Crystal  Space group  Case  Theory  Remark  Result
IrB  P63/mmc  -  r2SCAN  -  unit-cell edge length a 3.473 Å; cell parameter along the c axis 3.992 Å; density 16.17 g cm⁻³; nearest-neighbor distance averaged over all atoms 2.118 Å
VTa2W3  P4/mmm, #123  -  r2SCAN  -  ρab (phonon-limited, 300 K) 8.201 μΩ·cm; ρc (phonon-limited, 300 K) 10.87 μΩ·cm; electron-phonon coupling strength λ 0.507; electronic mean free path at T = 300 K 8.744 nm
CoSn2I6  C2/m, #12  -  PBEsol  doubtful: it includes the strain energy of another functional's geometry  E_form -0.50 eV/atom
Sc2Ge2S7  C2/m, #12  -  mTASK  -  mh* (harmonic average over directions) 0.670 m_0
AgZn2AlSe4  I-42m, #121  -  HSE06  -  calculated E_gap 2.22 eV
ZrPtAg  I4mm  -  PBEsol  -  lowest optical-branch frequency at the BZ center (negative for an imaginary mode) 117.0 cm-1
Ti3ReNi2  P4/mmm, #123  -  r2SCAN+rVV10  -  E_form -0.42 eV/atom
RuCu2Al  Pmmm  -  PET-OMAD-S (machine-learned potential)  -  B0 175 GPa
NbV4Ge  Cmmm, #65  -  PBEsol  -  D(E) averaged from about 0.4 eV below to about 0.4 eV above EF 1.003 states/eV per atom; Hill-averaged shear modulus GH 45.97 GPa; E_VRH 127.7 GPa; highest Γ-point phonon frequency of the simulation cell 311.7 cm-1; ΔH_mix relative to V5Ge (Cmmm) and Nb5Ge (Cmmm) 54.80 meV atom⁻¹; Poisson's ratio from the Hill-averaged bulk and shear moduli 0.389
body-centered tetragonal In  -  +1.5% biaxial strain in the (100) plane  r2SCAN  doubtful  strain energy Es 3.149 meV atom⁻¹
SrMg2TeO6  R-3, #148  at 5 GPa  DD-RSH-CAM  -  calculated E_gap 7.28 eV
HgZn4SeTe4  Cm  +1.5% biaxial strain in the (001) plane, other dimensions held  Stillinger-Weber (force field)  -  lowest optical-branch frequency at the BZ center (negative for an imaginary mode) 41.89 cm-1
KRbIn2As2O  Cm, #8  +0.75% shear strain between [010] and [100]  PET-MAD-S 1.6 (machine-learned potential)  -  strain energy Es 0.091 meV atom⁻¹; shearing stress 0.145 GPa
B19 TiAu  -  +1.5% biaxial strain in the (001) plane  HSE06  doubtful: the average over energy may be far from the value at the Fermi level itself, and can even change the other way  D(E) averaged from about 0.2 eV below to about 0.2 eV above EF 0.498 states/eV per atom
NiTe  R-3m, #166  +2% uniaxial strain along [1-100]  r2SCAN  -  D(E) averaged from about 0.2 eV below to about 0.2 eV above EF 0.665 states/eV per atom; average Fermi velocity 5.137 10⁵ m/s
InGaS3  Cmc2_1, #36  -  LDA  -  atomic volume 21.4 Å3/atom